ordered Cd<sub>0.6</sub>Zn<sub>0.4</sub>Te in R3m by r²SCAN → V/N 33 Å³/atom
PdZnSb2 in P-3m1 by r²SCAN → basal-plane resistivity scaling figure of merit (ρ<sub>0λ</sub>) 13.15 10⁻¹⁶ Ω m², ρ × λ parallel to the c axis 16.43 10⁻¹⁶ Ω m²
ordered Rb<sub>0.5</sub>K<sub>0.5</sub>HI<sub>2</sub> in I222 by r²SCAN → V/N 37 Å³/atom
Sn<sub>2</sub>ZrO<sub>6</sub> in P-31m by HSE06 → theoretical electronic band gap 5.1 eV
Zn<sub>3</sub>VNb<sub>2</sub>Ti<sub>6</sub> in Cmmm, -2.4% biaxial strain in the (001) plane by PET-OMat-S (machine-learned potential) → softest optical mode frequency at q = 0 (negative if unstable) 59.81 cm⁻¹
InGa2PBi2 in P3m1 by PBEsol+D3(BJ) → density of electronic states g(E) within roughly 0.2 eV on either side of the Fermi level 0.150 states/eV per atom
TiHfCN in I-4m2 by mBEEF → V/N 11 Å³/atom
ZrN (zirconium mononitride) in P6<sub>3</sub>/mmc by LDA → density of electronic states g(E) within roughly 0.2 eV on either side of the Fermi level 0.259 states/eV per atom, mean magnitude of the group velocity on the Fermi surface 5.070 10⁵ m/s